We ran r2SCAN meta-GGA on the Mg–P complex (Mg_{In}–P_{In}) in indium(III) phosphide (charge state -1) and found that its Bader charge of In (one atom 3.6 Å from the defect's centre) is 0.82 e, its Bader charge of P (one atom 3.7 Å from the defect's centre) is -1.05 e, its Bader charge of In (mean over 2 atoms 4.1 Å from the defect's centre) is 0.81 e, its Bader charge of P (one atom 4.1 Å from the defect's centre, the lower in value of 2 sorts there) is -1.07 e, its Bader charge of P (one atom 4.1 Å from the defect's centre, the higher in value of 2 sorts there) is -0.82 e and its Bader charge of In (mean over 2 atoms 4.7 Å from the defect's centre) is 0.81 e.